Simulation summary

Calculations on CaBi₂Te₄ (R3̄m, #166) with HSE06 with spin-orbit coupling yield a HSE06 energy gap without minus with spin-orbit interaction of 1.14 eV.

With HSE06 with spin-orbit coupling, we obtain for Bi2IBr (C2/m) a HSE06 energy gap without minus with spin-orbit interaction of 1.06 eV.

Calculations on La₂PdPtBi₂ (P4̄m2, #115) with HSE06 with spin-orbit coupling yield a HSE06 energy gap without minus with spin-orbit interaction of 0.27 eV.

With HSE06 with spin-orbit coupling, we obtain for La₂SnTe₃ (P4̄m2, #115) a HSE06 energy gap without minus with spin-orbit interaction of 0.10 eV.